Calculated properties

HSE06 with spin-orbit coupling gives HgSe (space group Pa-3, #205) a HSE06+SOC band gap of 0.00 eV and an E$_{inv}$ (HSE06, negative for inverted bands) of -0.78 eV.
HSE06 with spin-orbit coupling gives Cu$_2$CdSnTe$_3$Se (space group Cm, #8) a HSE06+SOC band gap of 0.48 eV.
HSE06 with spin-orbit coupling predicts that Zr$_3$Pt$_2$CuIn$_2$Sb (space group I-4m2, #119) has a HSE06+SOC band gap of 0.45 eV and an E$_{inv}$ (HSE06, negative for inverted bands) of 0.66 eV.